{"compound": "CH₂I⁻ + F dissociation channel of electron attachment to an isolated CH₂FI molecule", "method": "PBE0-D3(BJ)//ωB97X-D3(BJ)", "remark": "not checked against measurements", "thermodynamic energy threshold E_thr at 0 K [eV]": 3.53}